First-principles data

RPBE run on C1 Nb1 in Fm-3m, under (110)[1-10] shear, all other stress components relaxed (remark: the same calculation in r2SCAN missed its lab check; in r2SCAN an instability sets in before the peak) finished: ideal shear strength (first peak of the true stress) = 33.0 GPa
RPBE run on Al3 Nb1 in I4/mmm, D0₂₂, ideal shear in the (110)[1-10] system, relaxed (other stresses zero) (remark: the same calculation in r2SCAN missed its lab check; in r2SCAN an instability sets in before the peak) finished: ideal shear strength (first peak of the true stress) = 10.8 GPa
DFT-r2SCAN run on Al1 N1 in P63mc, ordered alloy with bismuth at a site fraction x = 1/8 on the nitrogen sublattice, wurtzite-type, uncharged Al8N7Bi cell in space group P3m1, under pure shear stress along [-12-10] on (10-10), remaining stresses relaxed (remark: not checked against measurements; earlier instabilities weren't tested) finished: ideal shear strength (first peak of the true stress) = 8.86 GPa, engineering shear strain at the peak stress = 14 %, change in the ideal shear strength from the pure host's = -55.5 %
DFT-PBEsol run on Al2 Cu1 in I4/mcm, C16 structure, (011)[11-1] shear, all other stress components relaxed (remark: the same calculation in r2SCAN missed its lab check) finished: ideal shear strength (first peak of the true stress) = 8.47 GPa
DFT-PBEsol run on F1 Li1 in Fm-3m, under (001)[110] shear, all other stress components relaxed (remark: the same calculation in r2SCAN missed its lab check) finished: ideal shear strength (first peak of the true stress) = 9.43 GPa
HSE06 on r2SCAN geometries run on MgAl2O4 in Fd-3m, spinel structure, in shear on (111) along [11-2], other stresses relaxed (remark: the same calculation in r2SCAN missed its lab check; in r2SCAN an instability sets in before the peak) finished: ideal shear strength (estimated at r2SCAN's peak strain) = 24.6 GPa
DFT-r2SCAN run on Mo3Si in Pm-3n, Cr3Si-type structure, in shear on (011) along [100], other stresses relaxed (remark: this method missed its lab check; in r2SCAN an instability sets in before the peak) finished: ideal shear strength (first peak of the true stress) = 24.2 GPa, ratio of the ideal strength to the shear modulus = 0.203
RPBE run on Si in Fd-3m, ordered alloy with nitrogen at a site fraction x = 1/16 on the silicon sublattice, R3m Si15N cell, zero net charge, (111)[11-2] shear deformation with all other strains free to relax (remark: not checked against measurements; the structure may change to another form before the highest stress; the cell distorts with no load, and only one orientation of that was followed; earlier instabilities weren't tested; the guest probably rearranges at a first, lower peak) finished: ideal shear strength (a later, higher peak of the true stress) = 4.85 GPa